Computed values

[r2SCAN-L] L12 Pt₃Ti (Pm-3m), Y substitutional on Ti, 1 of 8 replaced: density of states within about 0.4 eV of the Fermi level = 0.518 states/eV per atom
[r2SCAN] cadmium indium oxide Cd₂In₂O₅ (R3m), (11-20)-oriented surface, 7.1 Å thick film: surface energy = 0.9 J/m2
[HSE06] Pd7SnP2 (Fmmm), (110) surface, 5.9 Å film: theoretical band gap = 0.0 eV
[OFR2] AlAs₃BGa (Pm), S substitutional on As (site 6 of 6), 1 of 24 replaced (remark: doubtful: it includes the strain energy of another functional's geometry): substitution energy = 0.7 eV
[r2SCAN] Co-Ni compound Co₃Ni₅ (P2/m): density of states within about 0.4 eV of the Fermi level = 0.941 states/eV per atom, spin polarisation near the Fermi level = -71.76 %, largest spin moment on one atom = 1.944 μB
[r2SCAN] Ta-Pd-Cu compound TaPd₂Cu (I4/mmm), neutral vacant Pd site, 32-atom supercell, elemental reference states: defect formation energy = 2.6 eV
[HSE06] CsHSe (R3m), neutral vacant Se site, supercell of 36 atoms: theoretical widest gap near the Fermi level = 3.184 eV, theoretical gap between filled and empty levels = 3.184 eV
[PBEsol] hafnium telluride Hf₅Te₄ (I4/m), (101)-oriented surface, 10.5 Å thick film: surface energy = 1.4 J/m2
[HSE06] potassium thallium chloride KTlCl₄ (I4₁/a), (001)-oriented surface, 3.8 Å thick film: ionization energy = 8.8 eV
[r2SCAN] silver copper titanium sulfide Ag₂CuTiS₄ (I-42m), vanadium substitutional on Ti, 1 of 4 replaced: density of states within about 0.4 eV of the Fermi level = 0.482 states/eV per atom
[PBEsol] Cd7Se5Te2 (R3m), In substituting for Cd (site 7 of 7), 1 in 21: theoretical gap between filled and empty levels = 0.000 eV
[r2SCAN+rVV10] hafnium zirconium platinum selenide HfZrPtSe₆ (P3m1), P substitutional on Se (site 6 of 6), 1 of 24 replaced: lattice constant a = 3.747 Å, lattice constant c = 17.66 Å, mean distance from the doped site to its 3 nearest neighbours = 2.366 Å, change in volume per atom = -1.061 %
[PBEsol] CdGeNa₂O₄ (I-4), (100)-oriented surface, 7.7 Å thick film: mean distance to the nearest neighbour = 1.926 Å, distance between the film's outermost nuclei = 7.345 Å, shortest distance between two atoms = 1.736 Å
[r2SCAN] zirconium titanium palladium oxide ZrTi₂PdO (I4/mcm), neutral Zr on the Pd site, supercell of 30 atoms: mean outward shift of the defect site's first shell of neighbours = 0.032 Å, largest shift of a host atom = 0.071 Å
[PBEsol] Sc4GaC2Sb (P-6m2): energy of formation = -0.7 eV/atom
[r2SCAN] Al₂BeN₄Si (I-42m), Hg substitutional on Al, 1 of 16 replaced: net spin moment of the cell = 1 μB, largest spin moment on one atom = 0.127 μB
[HSE06] Nb-Pt compound Nb₈Pt (I4/mmm) (remark: doubtful: it includes the strain energy of another functional's geometry): energy of formation = -0.2 eV/atom
[r2SCAN+SOC] SrCu2O3 (Cmmm), Li substituting for Cu, 1 in 12: density of states within about 0.4 eV of the Fermi level = 0.289 states/eV per atom
[HISS] As₂Cs₂Ge (Ibam): theoretical widest gap near the Fermi level = 1.840 eV, theoretical gap between filled and empty levels = 1.840 eV
[r2SCAN] indium aluminum oxide InAlO₃ (R3), Si substitutional on Al (site 2 of 2), 1 of 8 replaced: theoretical widest gap near the Fermi level = 3.002 eV, theoretical gap between filled and empty levels = 0.000 eV
[optB86b-vdW] In4GaAl2As7 (R3m), neutral Ga-on-In antisite (site 4 of 4), 42-atom cell: theoretical gap between filled and empty levels = 0.000 eV
[TASK] Cr2Se2ClI (Pmm2): largest spin moment on one atom = 3.469 μB
[PET-MAD-S 1.6 (machine-learned potential)] Hg₅S₂Se₂Te (I-4m2): volume = 29 Å³/atom
[MS1] palladium silver silicide Pd₅AgSi (P4/mmm), Pb substitutional on Ag, 1 of 4 replaced: density of states within about 0.4 eV of the Fermi level = 0.526 states/eV per atom